| Compound | System | Functional | Remark | Quadrupole coupling C_Q of ¹⁷O [MHz] |
|---|---|---|---|---|
| a-InGaZnO4 | O atom (bonded to 1 In and 2 Ga; 3.86 Å from the defect) at an O vacancy holding one H (charge -1; as H on metal; the missing O was bonded to 3 In and 1 Ga; nearest metals In at 2.1 Å, In at 2.3 Å, Ga at 2.4 Å, In at 2.6 Å and Ga at 3.7 Å) | LAK on r²SCAN geometries | such values missed their lab check; a learned potential made the glass; metals trap two of the electrons, and in HSE06 such forms are almost never as stable as charge +1 | 4.98 |